Q: What does r²SCAN+rVV10 give for P-421c Pd4Se(110) on Fm-3m CaS(100)?
A: The shortest distance across the interface is 2.33 angstrom and the interface dipole Δ is 1.16 eV.

Q: What does r²SCAN+rVV10 with HSE06 band edges give for fcc aluminum(100)/tetragonal BaAl₂Te₄(100) (remark: this method failed a lab check: a barrier's change between two metals on one substrate)?
A: The barrier height ΦBn is 0.315 eV and the barrier height ΦBp is 1.70 eV.

Q: What does r²SCAN+rVV10 give for F-43m CdS(110) on Ama2 Sr2SnS4(010)?
A: The W_sep is 0.777 J m-2, the shortest distance across the interface is 2.54 angstrom and the interface dipole Δ is 1.09 eV.

Task: estimate the r²SCAN+rVV10 result for Ta6C2N (P-31m).
Answer: V/N 13.5 Å³ per atom

Task: estimate the r²SCAN+rVV10 with HSE06 band edges result for Pm-3m BaSnO3(100) on P4/nmm PrOBr(001) (remark: 4f levels left out).
Answer: VBO (film − the substrate) 1.90 eV and CBO (film − the substrate) -0.896 eV

Task: estimate the DFT-r2SCAN result for hexagonal YCuIn (P-62m).
Answer: formation energy per atom -0.50 eV per atom

Task: estimate the r²SCAN+rVV10 result for cubic ScPdSb(110) covered by orthorhombic ditungsten carbide (101) (remark: this method failed a lab check: work of separation).
Answer: W_sep 2.98 J m-2

Q: What does r²SCAN+rVV10 with HSE06 band edges give for the grossite calcium dialuminate (100)/monoclinic alumina(100) interface?
A: The VBO (film − the substrate) is -0.0228 eV and the CBO (film − the substrate) is -0.781 eV.

Task: estimate the r²SCAN+rVV10 with HSE06 band edges result for Pnma SrCO3(001) on F-43m CdTe(110).
Answer: VBO (film − the substrate) -1.22 eV and CBO (film − the substrate) 3.89 eV

Q: What does DFT-r2SCAN give for the (112) surface of Co2Rh2Be3Si (P-4m2) (no spin)?
A: The γ_surf is 2.62 J m-2.

Task: estimate the r²SCAN+rVV10 result for rhombohedral germanium telluride (11-20) covered by titanium dioxide (101) [I4₁/amd].
Answer: W_sep 0.344 J m-2, shortest distance across the interface 1.98 angstrom and interface dipole Δ 0.228 eV

Task: estimate the an estimate of the branch point (r²SCAN) result for monoclinic Tl₂Ge₂O₇ (C2/m).
Answer: charge neutrality level (CNL) measured from the top of the valence band 2.67 eV

Task: estimate the DFT-r2SCAN result for an a-AlYO₃/gallium nitride gate stack (remark: a learned potential made the glass).
Answer: insulator mass density ρ 4.06 g/cc and optical dielectric constant of the insulator 3.22

Task: estimate the DFT-r2SCAN result for monoclinic Na₅Mg₆Zn₄Al₅S₂₀ (Pc).
Answer: ρ_calc 2.42 g/cc, signed distance to the hull of all other phases (positive above) 28 meV atom⁻¹ and cohesive energy (E_coh) 3.85 eV per atom

Q: What does HSE06 + spin-orbit coupling give for Al0.25Ga0.75N/In0.375Ga0.625N on ZnO(0001) (remark: this method failed a lab check: barrier for holes)?
A: The VBO (first layer − the second layer) is -0.426 eV.

Task: estimate the r²SCAN+rVV10 result for Pm-3m LaPb3(111) on P63/mmc K3Sb(10-10), fit 2.
Answer: shortest distance across the interface 3.29 angstrom and interface dipole Δ 1.88 eV